Computed values

DFT (PBEsol) gives a neutral vacancy on the oxygen sublattice (V_{O}) (site 2 of 6) in MoZrHf2O8 [Amm2, no. 38] (24 atoms per supercell) a net spin moment of the cell of 4 μB and a largest spin moment on one atom of 1.676 μB. PBE+D3 gives a neutral vacancy on the aluminum sublattice (V_{Al}) in AlGaN2 [C222, no. 21] (in-plane biaxial strain of -1.5%, (110) orientation (pseudocubic {100}), 32-atom simulation cell) a net spin moment of the cell of 3 μB and a largest spin moment on one atom of 0.690 μB. r2SCAN meta-GGA predicts that a phosphorus substitutional on selenium (P_{Se}) (site 2 of 2) in Cd2SSe [R3m, no. 160] (12.5% P doping) (remark: doubtful: the moment doesn't fit the electron count, so bands are partly filled on this k-mesh) has a net spin moment of the cell of 0.786 μB and a largest spin moment on one atom of 0.187 μB. vdW-DF2 predicts that a bismuth substitutional on cadmium (Bi_{Cd}) in defect chalcopyrite Ga2CdSe4 (on 1 of 5 sublattice sites) has a net spin moment of the cell of 0.926 μB and a largest spin moment on one atom of 0.394 μB. DFT (PBEsol) gives a lead substitutional on scandium (Pb_{Sc}) (site 2 of 4) in Sc4Y3N7 [R3m, no. 160] (on 1 of 12 sublattice sites) (remark: doubtful: it relaxed to a cell whose proportions differ from the given one's by over 8%) a net spin moment of the cell of 0.321 μB and a largest spin moment on one atom of 0.045 μB. DFT (PBE) gives a neutral Li-on-Ga antisite in α-LiGaO2 [R-3m] (28-atom cell) a net spin moment of the cell of 2 μB and a largest spin moment on one atom of 0.143 μB. PBE+D3(BJ) gives Br substituting for S (site 5 of 6) in Hf3ZrS6Se2 [Cm] (1 in 12) (remark: doubtful) a net spin moment of the cell of 0.228 μB and a largest spin moment on one atom of 0.034 μB. DFT (PBE) predicts that a carbon substitutional on nitrogen (C_{N}) in a sheet of BN (on 1 of 16 sublattice sites) has a net spin moment of the cell of 1 μB and a largest spin moment on one atom of 0.184 μB. DFT-LDA predicts that N substituting for O (4-fold site) in LiBO2 [P21/c] (1 in 16) has a net spin moment of the cell of 1 μB and a largest spin moment on one atom of 0.408 μB. r2SCAN meta-GGA gives a neutral monovacancy (V_{Si}) (site 2 of 3) in open-framework Si (Si24) (60 atoms per supercell) (remark: doubtful) a net spin moment of the cell of 0.220 μB and a largest spin moment on one atom of 0.038 μB. r2SCAN meta-GGA gives a bismuth substitutional on silicon (Bi_{Si}) in SnSiO4 [I-4, no. 82] (on 1 of 5 sublattice sites) a net spin moment of the cell of 1 μB and a largest spin moment on one atom of 0.174 μB. PBE+D3(BJ) predicts that a neutral vacancy on the phosphorus sublattice (V_{P}) (next to 2 Al and 2 Ga) in AlGa4P3As2 [Cm, no. 8] (30 atoms per supercell) (remark: doubtful: the moment doesn't fit the electron count, so bands are partly filled on this k-mesh) has a net spin moment of the cell of 0.768 μB and a largest spin moment on one atom of 0.071 μB. DFT (PBE) gives a neutral nitrogen interstitial (N_{i}) in AlGaNP [P3m1, no. 156] (36 atoms per supercell) a net spin moment of the cell of 0.981 μB and a largest spin moment on one atom of 0.694 μB. r2SCAN meta-GGA predicts that a lead substitutional on gallium (Pb_{Ga}) in a sheet of GaS (on 1 of 18 sublattice sites) (remark: doubtful) has a net spin moment of the cell of 1 μB. PBE+D3(BJ) predicts that a magnesium substitutional on gallium (Mg_{Ga}) in GaP (25% Mg doping) (remark: doubtful) has a net spin moment of the cell of 0.312 μB and a largest spin moment on one atom of 0.041 μB. DFT (PBE) gives an antimony substitutional on sulfur (Sb_{S}) (site 1 of 3) in Zr2S3Se [P3m1, no. 156] (on 1 of 12 sublattice sites) (remark: doubtful) a net spin moment of the cell of 0.437 μB and a largest spin moment on one atom of 0.205 μB.